Computed values

Cs₅GeP₃ [Pnma, orthorhombic] / r2SCAN+rVV10 / electron m* (∥ b): 1.1 mₑ / me*[100]: 1.5 mₑ / electron m* (∥ c): 7.0 mₑ